We ran DFT (LDA) on a 2D slab of GeSSe (+3% in-plane biaxial strain) (remark: doubtful) and found that its E_vac − E_VBM is 6.40 eV.

When a 2D slab of cadmium(II) oxide is calculated with DFT-HSE06, the E_vac − E_VBM is 4.86 eV.

We ran PBE0 on a 2D slab of gallium monosulfide (+2.4% in-plane biaxial strain) and found that its E_vac − E_VBM is 7.06 eV.

We ran DFT (LDA) on a sheet of HfSSe (+1.6% uniaxial strain along a shortest lattice vector, other dimensions held) and found that its E_vac − E_VBM is 5.99 eV.

We ran DFT-PBEsol on a sheet of WSSe (-1.5% biaxial strain in its plane) (remark: doubtful) and found that its E_vac − E_VBM is 5.77 eV.

When a sheet of CdGeI6 is calculated with DFT-PBEsol, the E_vac − E_VBM is 6.06 eV.

When a 2D slab of TiSnTeSSe2 is calculated with DFT-HSE06 (remark: doubtful: the step to a band edge, which was taken from another method's bands, may not hold here), the E_vac − E_VBM is 5.89 eV.

When a 2D slab of ordered TiS1.5Se0.5 is calculated with DFT-HSE06, the E_vac − E_VBM is 6.71 eV.

We ran DFT-r2SCAN on a 2D slab of indium(II) telluride and found that its E_vac − E_VBM is 5.65 eV.

We ran DFT-r2SCAN on a 2D slab of molybdenum(IV) telluride and found that its E_vac − E_VBM is 5.06 eV.

When a 2D slab of WCrO6 is calculated with DFT-PBEsol (remark: doubtful), the E_vac − E_VBM is 8.95 eV.

We ran DFT (LDA) on a 2D slab of GeSb2STe3 (remark: doubtful) and found that its E_vac − E_VBM is 4.60 eV.

We ran HSE06@PBE on a 2D slab of molybdenum(IV) selenide and found that its E_vac − E_VBM is 5.41 eV.

We ran RPBE+SOC on a 2D slab of ordered Hf0.75Zr0.25Se2 and found that its E_vac − E_VBM is 5.33 eV.

When a 2D slab of bismuth triselenide (+2% in-plane biaxial strain) is calculated with DFT-PBE, the E_vac − E_VBM is 6.05 eV.

When a 2D slab of ordered BiAsSe0.5TeS1.5 (fixed Bi2Sb2SeTe2S3 cell) is calculated with PBE+D4, the E_vac − E_VBM is 5.31 eV.